First-principles data

Compound  Symmetry  Functional  Near-Fermi-level density of states (DOS, window half-width ≈ 0.4 eV) [states/eV per atom]
Mo2WAl  #44  PW91  0.701